DFT results

Formula & Space group & Method & Remark & Result \\
\hline
SrMg$_{2}$SbBi & P3m1 & LDA & - & elastic tensor component C$_{13}$ 23.79 GPa; elastic tensor component C$_{33}$ 69.19 GPa; elastic tensor component C$_{44}$ 30.05 GPa; ν (Hill average) 0.234; longitudinal wave velocity of the polycrystalline aggregate 3.850 km/s; isotropic aggregate V$_{S}$ 2.270 km/s \\
ZrAgGa2 & P4/mmm & PBEsol & - & elastic tensor component C$_{13}$ 88.14 GPa; elastic tensor component C$_{33}$ 178.8 GPa; elastic tensor component C$_{44}$ 68.49 GPa; ν (Hill average) 0.290; longitudinal wave velocity of the polycrystalline aggregate 4.865 km/s; isotropic aggregate V$_{S}$ 2.648 km/s \\
MoNi & P4/mmm & HISS & - & elastic tensor component C$_{13}$ 200.3 GPa; elastic tensor component C$_{33}$ 403.3 GPa; elastic tensor component C$_{44}$ 156.9 GPa; ν (Hill average) 0.316; longitudinal wave velocity of the polycrystalline aggregate 6.516 km/s; isotropic aggregate V$_{S}$ 3.377 km/s \\
RbBrCl$_{2}$ & R$\bar{3}$m & vdW-DF-cx & - & elastic tensor component C$_{13}$ 3.66 GPa; elastic tensor component C$_{33}$ 37.61 GPa; elastic tensor component C$_{44}$ 6.34 GPa; ν (Hill average) 0.262; longitudinal wave velocity of the polycrystalline aggregate 2.689 km/s; isotropic aggregate V$_{S}$ 1.526 km/s \\
BaRh$_{2}$Sb & R$\bar{3}$m & HSE06 & - & elastic tensor component C$_{13}$ 30.98 GPa; elastic tensor component C$_{33}$ 96.82 GPa; elastic tensor component C$_{44}$ 12.35 GPa; ν (Hill average) 0.326; longitudinal wave velocity of the polycrystalline aggregate 3.764 km/s; isotropic aggregate V$_{S}$ 1.911 km/s \\
Na$_{3}$Ba$_{3}$P$_{2}$Sb & P$\bar{6}$2m & PBEsol & - & elastic tensor component C$_{13}$ 20.97 GPa; elastic tensor component C$_{33}$ 72.74 GPa; elastic tensor component C$_{44}$ 27.17 GPa; ν (Hill average) 0.218; longitudinal wave velocity of the polycrystalline aggregate 3.945 km/s; isotropic aggregate V$_{S}$ 2.368 km/s \\
In2Al4P5As & P3m1 & PBEsol & - & elastic tensor component C$_{13}$ 42.52 GPa; elastic tensor component C$_{33}$ 147.4 GPa; elastic tensor component C$_{44}$ 34.19 GPa; ν (Hill average) 0.283; calculated Vickers hardness (empirical relation) 5.908 GPa; longitudinal wave velocity of the polycrystalline aggregate 6.071 km/s \\
ScInN$_{2}$ & I4$_{1}$/amd & PBEsol & - & elastic tensor component C$_{13}$ 138.2 GPa; elastic tensor component C$_{33}$ 326.1 GPa; elastic tensor component C$_{44}$ 136.6 GPa; ν (Hill average) 0.254; longitudinal wave velocity of the polycrystalline aggregate 7.279 km/s; isotropic aggregate V$_{S}$ 4.180 km/s \\
AgCuAl$_{2}$Se$_{4}$ & I$\bar{4}$2m & PBEsol & - & elastic tensor component C$_{13}$ 57.76 GPa; elastic tensor component C$_{33}$ 87.22 GPa; elastic tensor component C$_{44}$ 28.73 GPa; ν (Hill average) 0.353; longitudinal wave velocity of the polycrystalline aggregate 4.438 km/s; isotropic aggregate V$_{S}$ 2.114 km/s \\
CsNaSe & P$\bar{6}$m2 & PBEsol & - & elastic tensor component C$_{13}$ 6.40 GPa; elastic tensor component C$_{33}$ 26.24 GPa; elastic tensor component C$_{44}$ 6.98 GPa; ν (Hill average) 0.284; longitudinal wave velocity of the polycrystalline aggregate 2.845 km/s; isotropic aggregate V$_{S}$ 1.563 km/s \\
Al2ScGaN4 & R3m & PBEsol & - & elastic tensor component C$_{13}$ 87.83 GPa; elastic tensor component C$_{33}$ 544.1 GPa; elastic tensor component C$_{44}$ 133.2 GPa; ν (Hill average) 0.229; longitudinal wave velocity of the polycrystalline aggregate 9.473 km/s; isotropic aggregate V$_{S}$ 5.618 km/s \\
ZrAuIn$_{2}$ & P4/mmm & HSE06 & - & elastic tensor component C$_{13}$ 77.19 GPa; elastic tensor component C$_{33}$ 163.8 GPa; elastic tensor component C$_{44}$ 57.09 GPa; ν (Hill average) 0.300; longitudinal wave velocity of the polycrystalline aggregate 4.052 km/s; isotropic aggregate V$_{S}$ 2.164 km/s \\
Fe$_{2}$RuAl$_{3}$ & P4/mmm & PBEsol & - & elastic tensor component C$_{13}$ 153.2 GPa; elastic tensor component C$_{33}$ 298.9 GPa; elastic tensor component C$_{44}$ 142.0 GPa; largest local magnetic moment (spin contribution) 0.781 μ_B; ν (Hill average) 0.259; longitudinal wave velocity of the polycrystalline aggregate 7.098 km/s \\
RbCdP & P4/nmm & PBEsol & - & elastic tensor component C$_{13}$ 15.35 GPa; elastic tensor component C$_{33}$ 35.51 GPa; elastic tensor component C$_{44}$ 12.86 GPa; ν (Hill average) 0.243; longitudinal wave velocity of the polycrystalline aggregate 3.287 km/s; isotropic aggregate V$_{S}$ 1.915 km/s \\
AuZn$_{2}$AlTe$_{4}$ & I$\bar{4}$2m & PBEsol & - & elastic tensor component C$_{13}$ 44.10 GPa; elastic tensor component C$_{33}$ 71.58 GPa; elastic tensor component C$_{44}$ 30.05 GPa; ν (Hill average) 0.318; longitudinal wave velocity of the polycrystalline aggregate 3.633 km/s; isotropic aggregate V$_{S}$ 1.878 km/s \\
Fe5Li & P4/mmm & PBEsol & doubtful & elastic tensor component C$_{13}$ 67.07 GPa; elastic tensor component C$_{33}$ 180.5 GPa; elastic tensor component C$_{44}$ 55.34 GPa; largest local magnetic moment (spin contribution) 2.344 μ_B; ν (Hill average) 0.365; longitudinal wave velocity of the polycrystalline aggregate 4.942 km/s \\
CuGePTe & R3m & WC & - & elastic tensor component C$_{13}$ 51.67 GPa; elastic tensor component C$_{33}$ 115.5 GPa; elastic tensor component C$_{44}$ 26.42 GPa; ν (Hill average) 0.416 \\
RbAuF$_{6}$ & R$\bar{3}$m & optPBE-vdW & - & elastic tensor component C$_{13}$ 7.76 GPa; elastic tensor component C$_{33}$ 45.70 GPa; elastic tensor component C$_{44}$ 3.15 GPa; ν (Hill average) 0.335; longitudinal wave velocity of the polycrystalline aggregate 2.568 km/s; isotropic aggregate V$_{S}$ 1.278 km/s \\
NiCu$_{2}$Pt & P4/mmm & r2SCAN & - & elastic tensor component C$_{13}$ 175.6 GPa; elastic tensor component C$_{33}$ 253.6 GPa; elastic tensor component C$_{44}$ 95.87 GPa; ν (Hill average) 0.357; longitudinal wave velocity of the polycrystalline aggregate 4.740 km/s; isotropic aggregate V$_{S}$ 2.236 km/s \\
TaZnPtNi & I$\bar{4}$m2 & PBEsol & - & elastic tensor component C$_{13}$ 191.4 GPa; elastic tensor component C$_{33}$ 304.8 GPa; elastic tensor component C$_{44}$ 77.07 GPa; polarization-averaged intraband plasma energy 3.658 eV; ab-plane unscreened plasma frequency 4.291 eV; intraband plasma energy for polarisation parallel to the c axis 1.820 eV \\
In$_{2}$PdNi & P4/mmm & vdW-DF2 & - & elastic tensor component C$_{13}$ 66.56 GPa; elastic tensor component C$_{33}$ 87.36 GPa; elastic tensor component C$_{44}$ 21.49 GPa; ν (Hill average) 0.401; longitudinal wave velocity of the polycrystalline aggregate 3.283 km/s; isotropic aggregate V$_{S}$ 1.335 km/s \\
SrCa$_{2}$P$_{2}$ & P$\bar{3}$m1 & PBEsol & - & elastic tensor component C$_{13}$ 31.44 GPa; elastic tensor component C$_{33}$ 48.99 GPa; elastic tensor component C$_{44}$ 35.71 GPa; ν (Hill average) 0.269; longitudinal wave velocity of the polycrystalline aggregate 5.230 km/s; isotropic aggregate V$_{S}$ 2.941 km/s \\
KCaSb & P4/nmm & PBEsol & - & elastic tensor component C$_{13}$ 15.16 GPa; elastic tensor component C$_{33}$ 33.52 GPa; elastic tensor component C$_{44}$ 6.81 GPa; ν (Hill average) 0.289; longitudinal wave velocity of the polycrystalline aggregate 3.365 km/s; isotropic aggregate V$_{S}$ 1.833 km/s \\
RbTlTe & R3m & PBEsol & - & elastic tensor component C$_{13}$ 12.82 GPa; elastic tensor component C$_{33}$ 23.63 GPa; elastic tensor component C$_{44}$ 8.88 GPa; ν (Hill average) 0.322; longitudinal wave velocity of the polycrystalline aggregate 1.954 km/s; isotropic aggregate V$_{S}$ 1.000 km/s \\
CsLaTe$_{2}$ & P6$_{3}$/mmc & PBEsol & - & elastic tensor component C$_{13}$ 18.42 GPa; elastic tensor component C$_{33}$ 45.28 GPa; elastic tensor component C$_{44}$ 17.31 GPa; ν (Hill average) 0.275; longitudinal wave velocity of the polycrystalline aggregate 2.937 km/s; isotropic aggregate V$_{S}$ 1.635 km/s \\
Rh$_{2}$PdGa & I4/mmm & PBEsol & - & elastic tensor component C$_{13}$ 202.2 GPa; elastic tensor component C$_{33}$ 280.4 GPa; elastic tensor component C$_{44}$ 119.6 GPa; polarization-averaged intraband plasma energy 4.178 eV; ab-plane unscreened plasma frequency 4.316 eV; intraband plasma energy for polarisation parallel to the c axis 3.885 eV \\
AgZnAsSe4 & I-4 & PBEsol & - & elastic tensor component C$_{13}$ 30.50 GPa; elastic tensor component C$_{33}$ 56.68 GPa; elastic tensor component C$_{44}$ 26.55 GPa; ν (Hill average) 0.280; longitudinal wave velocity of the polycrystalline aggregate 3.425 km/s; isotropic aggregate V$_{S}$ 1.894 km/s \\
LaCl$_{2}$I & R$\bar{3}$m & rVV10 & - & elastic tensor component C$_{13}$ 13.83 GPa; elastic tensor component C$_{33}$ 29.63 GPa; elastic tensor component C$_{44}$ 10.82 GPa; ν (Hill average) 0.392 \\
Mg$_{5}$S$_{4}$Se & R3m & PBEsol & - & elastic tensor component C$_{13}$ 37.53 GPa; elastic tensor component C$_{33}$ 91.37 GPa; elastic tensor component C$_{44}$ 14.79 GPa; ν (Hill average) 0.358; longitudinal wave velocity of the polycrystalline aggregate 5.786 km/s; isotropic aggregate V$_{S}$ 2.725 km/s \\
VSe & P$\bar{6}$m2 & PBEsol & - & elastic tensor component C$_{13}$ 96.85 GPa; elastic tensor component C$_{33}$ 346.8 GPa; elastic tensor component C$_{44}$ 119.8 GPa; ν (Hill average) 0.229; longitudinal wave velocity of the polycrystalline aggregate 6.299 km/s; isotropic aggregate V$_{S}$ 3.733 km/s \\
Sr$_{3}$ZnN$_{2}$O & P4/mmm & PBEsol & - & elastic tensor component C$_{13}$ 42.44 GPa; elastic tensor component C$_{33}$ 194.6 GPa; elastic tensor component C$_{44}$ 30.26 GPa; ν (Hill average) 0.266; longitudinal wave velocity of the polycrystalline aggregate 5.282 km/s; isotropic aggregate V$_{S}$ 2.983 km/s \\
MoMnFeAl & P4mm & HSE06 & - & elastic tensor component C$_{13}$ 121.6 GPa; elastic tensor component C$_{33}$ 421.7 GPa; elastic tensor component C$_{44}$ 149.3 GPa; ν (Hill average) 0.226; longitudinal wave velocity of the polycrystalline aggregate 7.522 km/s; isotropic aggregate V$_{S}$ 4.475 km/s \\